We ran PBEsol+SOC + Landauer transport on silicon at a Σ5 coincidence-site-lattice symmetric tilt boundary in fcc Ir, (310) plane and [001] tilt axis (interstitially segregated, 1.07 solute atoms per square nanometre) (remark: the same calculation in r2SCAN missed its lab check on pure metals' clean boundaries; may not be converged) and found that its change in specific resistance relative to the clean grain boundary is -0.049 fΩ m², its RA is 0.777 fΩ m², its electron reflection coefficient R (mean) is 60.3 % and its G/A (Landauer) is 0.7755 ×10¹⁵ S/m².
We ran transition-state theory on rev-vdW-DF2//r2SCAN+rVV10 on the reaction [C4H9O3P]H* + HfCl4 → [C4H9O3P]HfCl3* + HCl at a full inhibitor layer of butylphosphonic acid (bound by BuPO3H2 + H* → PC4H10O3* + H2; 5.1 per nm²), less one molecule per cell, on Si(100)-(2×1):H with one H per dimer atom (surface cell area 1.18 nm², p = 10 Pa) (remark: not checked against measurements; from a constrained structure, not a true saddle; the products lie above the transition state; with estimated vibrations) and found that its log10 of the net rate per site in s⁻¹ at 150 °C, for this reaction in the absence of competing ones is -4.2, its log10 of the net rate per site in s⁻¹ at 250 °C, for this reaction in the absence of competing ones is -3.4 and its log10 of the net rate per site in s⁻¹ at 350 °C, for this reaction in the absence of competing ones is -2.9.
When a Cl atom (bonded to 2 Ru of the surface) of reacted MoO2Cl2 (split into ClMoO2 (on O and Ru) and Cl (on Ru)) on (2×2)-O/Ru(0001) (0.25 ML, hcp hollow) (adsorption density 0.99 nm⁻²) is calculated with RPBE ΔSCF on r2SCAN+rVV10 geometries (remark: its lab check passed, but had no case like this; other products may be lower), the BE(Cl 2p3/2) relative to the Fermi edge with single-line experimental calibration is 198.33 eV.
We ran HSE06-D3(BJ) on r2SCAN+rVV10 geometries on a bilayer van der Waals heterostructure of PtSe₂ on GaSe in the antiparallel AbbA CbA configuration (anion positions in capital letters, lowest plane first, strained to remove the lattice mismatch) (remark: not checked against measurements) and found that its ΔV (top vacuum − bottom vacuum) is -153.8 mV.